Relaxed structures from a DFT study of Zr(CH2) adsorbed on Al-terminated D023-ZrAl3(110)

They can include metastable forms and reference structures, such as a clean host or a free molecule. Learned potentials proposed many of the starting structures, and made any amorphous part.

A slab (Al66CH2Zr19), relaxed in rev-vdW-DF2 with the first 48 atoms held:
88
Lattice="12.1265 0 0 -0.2084 12.1247 0 0 0 25" pbc="T T F"
Al 6.063 0 6
Al 0.993 1.01 6
Al 8.05 2.021 6
Al 2.979 3.031 6
Al 10.036 4.042 6
Al 4.966 5.052 6
Al -0.104 6.062 6
Al 6.952 7.073 6
Al 1.882 8.083 6
Al 8.938 9.094 6
Al 3.869 10.104 6
Al 10.925 11.114 6
Al 3.529 0.505 7.417
Zr 10.662 1.439 7.417
Zr 5.437 2.602 7.417
Al 0.444 3.537 7.417
Al 7.502 4.546 7.417
Zr 2.508 5.481 7.417
Zr 9.41 6.644 7.417
Al 4.416 7.579 7.417
Al 11.474 8.588 7.417
Zr 6.481 9.523 7.417
Zr 1.256 10.685 7.417
Al 8.389 11.62 7.417
Al 6.063 0 8.834
Al 0.993 1.01 8.834
Al 8.05 2.021 8.834
Al 2.979 3.031 8.834
Al 10.036 4.042 8.834
Al 4.966 5.052 8.834
Al -0.104 6.062 8.834
Al 6.952 7.073 8.834
Al 1.882 8.083 8.834
Al 8.938 9.094 8.834
Al 3.869 10.104 8.834
Al 10.925 11.114 8.834
Zr 3.451 0.581 10.25
Al 10.584 1.516 10.25
Al 5.515 2.525 10.25
Zr 0.522 3.46 10.25
Zr 7.423 4.623 10.25
Al 2.43 5.558 10.25
Al 9.488 6.567 10.25
Zr 4.495 7.502 10.25
Zr 11.396 8.665 10.25
Al 6.403 9.599 10.25
Al 1.334 10.608 10.25
Zr 8.467 11.543 10.25
Al 8.053 2.017 11.593
Al 10.038 4.048 11.585
Al -0.098 6.035 11.621
Al 1.91 8.078 11.62
Al 3.863 10.101 11.585
Al 5.858 12.121 11.593
Al 1.011 1.008 11.731
Al 2.969 3.01 11.724
Al 4.988 5.064 11.724
Al 6.956 7.056 11.731
Al 8.939 9.109 11.713
Al 10.911 11.114 11.712
Zr 2.513 5.478 13.031
Al 11.514 8.549 12.952
Zr 10.659 1.45 13.052
Zr 5.451 2.59 13.058
Zr 6.473 9.527 13.052
Zr 9.452 6.676 13.153
Zr 1.226 10.643 13.154
Al 8.431 11.581 13.276
Al 3.46 0.56 13.425
Al 0.497 3.504 13.37
Al 7.447 4.616 13.425
Al 4.453 7.527 13.37
Al 10.036 4.017 14.232
Al 3.895 10.106 14.232
Al 6.062 0 14.255
Al 8.052 2.024 14.255
Al -0.07 6.059 14.335
Al 1.888 8.051 14.334
Al 2.968 3.033 14.536
Al 4.966 5.066 14.536
Al 1.01 1.088 14.562
Al 6.878 7.056 14.562
Al 8.77 9.032 14.671
Al 10.985 11.287 14.669
Zr 11.419 8.647 15.573
C 9.874 10.165 16.081
H 9.108 10.916 16.331
H 10.246 9.803 17.085

A slab (Al66CH2Zr19), relaxed in rev-vdW-DF2 with the first 48 atoms held:
88
Lattice="12.1265 0 0 -0.2084 12.1247 0 0 0 25" pbc="T T F"
Al 6.063 0 6
Al 0.993 1.01 6
Al 8.05 2.021 6
Al 2.979 3.031 6
Al 10.036 4.042 6
Al 4.966 5.052 6
Al -0.104 6.062 6
Al 6.952 7.073 6
Al 1.882 8.083 6
Al 8.938 9.094 6
Al 3.869 10.104 6
Al 10.925 11.114 6
Al 3.529 0.505 7.417
Zr 10.662 1.439 7.417
Zr 5.437 2.602 7.417
Al 0.444 3.537 7.417
Al 7.502 4.546 7.417
Zr 2.508 5.481 7.417
Zr 9.41 6.644 7.417
Al 4.416 7.579 7.417
Al 11.474 8.588 7.417
Zr 6.481 9.523 7.417
Zr 1.256 10.685 7.417
Al 8.389 11.62 7.417
Al 6.063 0 8.834
Al 0.993 1.01 8.834
Al 8.05 2.021 8.834
Al 2.979 3.031 8.834
Al 10.036 4.042 8.834
Al 4.966 5.052 8.834
Al -0.104 6.062 8.834
Al 6.952 7.073 8.834
Al 1.882 8.083 8.834
Al 8.938 9.094 8.834
Al 3.869 10.104 8.834
Al 10.925 11.114 8.834
Zr 3.451 0.581 10.25
Al 10.584 1.516 10.25
Al 5.515 2.525 10.25
Zr 0.522 3.46 10.25
Zr 7.423 4.623 10.25
Al 2.43 5.558 10.25
Al 9.488 6.567 10.25
Zr 4.495 7.502 10.25
Zr 11.396 8.665 10.25
Al 6.403 9.599 10.25
Al 1.334 10.608 10.25
Zr 8.467 11.543 10.25
Al 8.05 2.014 11.585
Al 10.039 4.044 11.578
Al -0.103 6.052 11.646
Al 1.894 8.08 11.612
Al 3.861 10.096 11.582
Al 5.853 12.12 11.589
Al 1.011 1.02 11.718
Al 2.962 3.019 11.727
Al 4.98 5.068 11.725
Al 6.948 7.058 11.716
Al 8.943 9.105 11.705
Al 10.926 11.117 11.709
Zr 5.449 2.589 13.047
Al 11.46 8.609 13.039
Zr 10.663 1.433 13.051
Zr 2.499 5.49 13.052
Zr 9.428 6.649 13.082
Zr 6.497 9.516 13.069
Zr 1.275 10.667 13.075
Al 3.466 0.57 13.432
Al 0.482 3.508 13.406
Al 7.445 4.603 13.417
Al 4.469 7.519 13.394
Al 8.486 11.527 13.432
Al 6.076 0 14.239
Al 8.05 2.009 14.233
Al 10.033 4.02 14.225
Al 3.905 10.11 14.227
Al 1.902 8.093 14.29
Al 12.007 6.077 14.378
Al 0.997 1.056 14.54
Al 2.964 3.03 14.536
Al 4.972 5.056 14.529
Al 6.91 7.043 14.524
Al 10.969 11.149 14.602
Al 8.828 9.072 14.748
Zr 11.385 8.62 15.765
C 9.579 8.943 16.733
H 9.661 7.857 17.062
H 8.768 9.424 17.296

A slab (Al66CH2Zr19), relaxed in rev-vdW-DF2 with the first 48 atoms held:
88
Lattice="12.1265 0 0 -0.2084 12.1247 0 0 0 25" pbc="T T F"
Al 6.063 0 6
Al 0.993 1.01 6
Al 8.05 2.021 6
Al 2.979 3.031 6
Al 10.036 4.042 6
Al 4.966 5.052 6
Al -0.104 6.062 6
Al 6.952 7.073 6
Al 1.882 8.083 6
Al 8.938 9.094 6
Al 3.869 10.104 6
Al 10.925 11.114 6
Al 3.529 0.505 7.417
Zr 10.662 1.439 7.417
Zr 5.437 2.602 7.417
Al 0.444 3.537 7.417
Al 7.502 4.546 7.417
Zr 2.508 5.481 7.417
Zr 9.41 6.644 7.417
Al 4.416 7.579 7.417
Al 11.474 8.588 7.417
Zr 6.481 9.523 7.417
Zr 1.256 10.685 7.417
Al 8.389 11.62 7.417
Al 6.063 0 8.834
Al 0.993 1.01 8.834
Al 8.05 2.021 8.834
Al 2.979 3.031 8.834
Al 10.036 4.042 8.834
Al 4.966 5.052 8.834
Al -0.104 6.062 8.834
Al 6.952 7.073 8.834
Al 1.882 8.083 8.834
Al 8.938 9.094 8.834
Al 3.869 10.104 8.834
Al 10.925 11.114 8.834
Zr 3.451 0.581 10.25
Al 10.584 1.516 10.25
Al 5.515 2.525 10.25
Zr 0.522 3.46 10.25
Zr 7.423 4.623 10.25
Al 2.43 5.558 10.25
Al 9.488 6.567 10.25
Zr 4.495 7.502 10.25
Zr 11.396 8.665 10.25
Al 6.403 9.599 10.25
Al 1.334 10.608 10.25
Zr 8.467 11.543 10.25
Al 8.053 2.019 11.589
Al 10.033 4.051 11.595
Al -0.09 6.049 11.624
Al 1.896 8.07 11.623
Al 3.86 10.106 11.595
Al 5.856 12.123 11.589
Al 1.01 1.005 11.725
Al 2.969 3.014 11.714
Al 4.984 5.063 11.714
Al 6.959 7.056 11.725
Al 8.941 9.105 11.713
Al 10.915 11.113 11.713
Zr 10.658 1.442 13.05
Zr 2.516 5.475 13.004
Al 11.499 8.565 12.961
Zr 6.48 9.528 13.05
Zr 5.45 2.59 13.056
Zr 9.443 6.671 13.149
Zr 1.231 10.653 13.149
Al 8.433 11.579 13.341
Al 3.448 0.57 13.439
Al 0.504 3.486 13.372
Al 7.436 4.627 13.439
Al 4.47 7.521 13.372
Al 6.063 0.003 14.247
Al 8.049 2.023 14.247
Al 10.013 4.01 14.245
Al 3.902 10.129 14.245
Al 11.996 5.97 14.37
Al 1.975 8.113 14.37
Al 2.968 3.043 14.534
Al 4.956 5.065 14.534
Al 0.97 1.075 14.562
Al 6.889 7.096 14.561
Al 8.894 9.139 14.634
Al 10.88 11.16 14.634
Zr 11.516 8.548 15.586
C 0.965 7.001 15.879
H 1.73 6.25 16.128
H 0.606 7.355 16.905

A slab (Al66CH2Zr19), relaxed in rev-vdW-DF2 with the first 48 atoms held:
88
Lattice="12.1265 0 0 -0.2084 12.1247 0 0 0 25" pbc="T T F"
Al 6.063 0 6
Al 0.993 1.01 6
Al 8.05 2.021 6
Al 2.979 3.031 6
Al 10.036 4.042 6
Al 4.966 5.052 6
Al -0.104 6.062 6
Al 6.952 7.073 6
Al 1.882 8.083 6
Al 8.938 9.094 6
Al 3.869 10.104 6
Al 10.925 11.114 6
Al 3.529 0.505 7.417
Zr 10.662 1.439 7.417
Zr 5.437 2.602 7.417
Al 0.444 3.537 7.417
Al 7.502 4.546 7.417
Zr 2.508 5.481 7.417
Zr 9.41 6.644 7.417
Al 4.416 7.579 7.417
Al 11.474 8.588 7.417
Zr 6.481 9.523 7.417
Zr 1.256 10.685 7.417
Al 8.389 11.62 7.417
Al 6.063 0 8.834
Al 0.993 1.01 8.834
Al 8.05 2.021 8.834
Al 2.979 3.031 8.834
Al 10.036 4.042 8.834
Al 4.966 5.052 8.834
Al -0.104 6.062 8.834
Al 6.952 7.073 8.834
Al 1.882 8.083 8.834
Al 8.938 9.094 8.834
Al 3.869 10.104 8.834
Al 10.925 11.114 8.834
Zr 3.451 0.581 10.25
Al 10.584 1.516 10.25
Al 5.515 2.525 10.25
Zr 0.522 3.46 10.25
Zr 7.423 4.623 10.25
Al 2.43 5.558 10.25
Al 9.488 6.567 10.25
Zr 4.495 7.502 10.25
Zr 11.396 8.665 10.25
Al 6.403 9.599 10.25
Al 1.334 10.608 10.25
Zr 8.467 11.543 10.25
Al 8.059 2.042 11.586
Al 10.024 4.022 11.63
Al 12.01 6.054 11.598
Al 1.874 8.084 11.59
Al 3.875 10.098 11.58
Al 0.998 1.027 11.727
Al 2.953 3.023 11.713
Al 4.978 5.081 11.717
Al 6.943 7.077 11.722
Al 8.95 9.102 11.719
Al 10.923 11.103 11.719
Al 5.83 12.122 11.653
Zr 5.417 2.619 13.017
Al 8.363 11.634 13.004
Zr 10.635 1.439 13.137
Zr 2.502 5.495 13.058
Zr 9.412 6.651 13.085
Zr 6.479 9.543 13.09
Zr 1.264 10.682 13.052
Al 7.432 4.629 13.335
Al 11.414 8.646 13.345
Al 3.509 0.549 13.367
Al 0.518 3.471 13.407
Al 4.49 7.517 13.432
Al 7.831 2.056 14.235
Al 1.879 8.088 14.248
Al 3.848 10.099 14.231
Al 10.057 4.053 14.301
Al -0.091 6.063 14.261
Al 5.891 12.104 14.401
Al 1.08 1.003 14.541
Al 2.982 3.01 14.531
Al 4.982 5.059 14.549
Al 6.96 7.045 14.574
Al 8.958 9.181 14.616
Al 11 11.063 14.655
C 9.457 2.244 15.396
H 10.38 1.584 15.48
Zr 8.55 11.954 15.646
H 9.391 2.758 16.374

A slab (Al66CH2Zr19), relaxed in rev-vdW-DF2 with the first 48 atoms held:
88
Lattice="12.1265 0 0 -0.2084 12.1247 0 0 0 25" pbc="T T F"
Al 6.063 0 6
Al 0.993 1.01 6
Al 8.05 2.021 6
Al 2.979 3.031 6
Al 10.036 4.042 6
Al 4.966 5.052 6
Al -0.104 6.062 6
Al 6.952 7.073 6
Al 1.882 8.083 6
Al 8.938 9.094 6
Al 3.869 10.104 6
Al 10.925 11.114 6
Al 3.529 0.505 7.417
Zr 10.662 1.439 7.417
Zr 5.437 2.602 7.417
Al 0.444 3.537 7.417
Al 7.502 4.546 7.417
Zr 2.508 5.481 7.417
Zr 9.41 6.644 7.417
Al 4.416 7.579 7.417
Al 11.474 8.588 7.417
Zr 6.481 9.523 7.417
Zr 1.256 10.685 7.417
Al 8.389 11.62 7.417
Al 6.063 0 8.834
Al 0.993 1.01 8.834
Al 8.05 2.021 8.834
Al 2.979 3.031 8.834
Al 10.036 4.042 8.834
Al 4.966 5.052 8.834
Al -0.104 6.062 8.834
Al 6.952 7.073 8.834
Al 1.882 8.083 8.834
Al 8.938 9.094 8.834
Al 3.869 10.104 8.834
Al 10.925 11.114 8.834
Zr 3.451 0.581 10.25
Al 10.584 1.516 10.25
Al 5.515 2.525 10.25
Zr 0.522 3.46 10.25
Zr 7.423 4.623 10.25
Al 2.43 5.558 10.25
Al 9.488 6.567 10.25
Zr 4.495 7.502 10.25
Zr 11.396 8.665 10.25
Al 6.403 9.599 10.25
Al 1.334 10.608 10.25
Zr 8.467 11.543 10.25
Al 8.053 2.019 11.568
Al 10.022 4.047 11.645
Al -0.099 6.085 11.62
Al 1.883 8.085 11.578
Al 3.862 10.104 11.587
Al 5.847 12.122 11.584
Al 1.004 1.024 11.728
Al 2.974 3.022 11.717
Al 4.966 5.067 11.72
Al 6.938 7.057 11.723
Al 8.951 9.108 11.718
Al 10.915 11.116 11.72
Zr 5.439 2.597 13.043
Al 0.424 3.55 13.033
Zr 9.413 6.646 13.035
Zr 10.663 1.456 13.086
Zr 2.492 5.48 13.088
Zr 6.47 9.531 13.054
Zr 1.257 10.696 13.063
Al 3.456 0.582 13.393
Al 7.46 4.593 13.399
Al 4.483 7.508 13.434
Al 11.424 8.639 13.383
Al 8.468 11.547 13.432
Al 6.062 0.002 14.233
Al 8.033 1.998 14.203
Al 1.894 8.107 14.224
Al 3.869 10.116 14.241
Al 12.015 6.092 14.311
Al 9.965 4.062 14.458
Al 6.952 7.055 14.538
Al 8.96 9.088 14.532
Al 10.941 11.076 14.548
Al 2.997 3.03 14.608
Al 5.011 5.035 14.551
Al 0.988 1.032 14.675
Zr 0.301 3.624 15.742
C 10.523 3.913 16.521
H 10.591 2.826 16.846
H 9.638 4.364 16.993
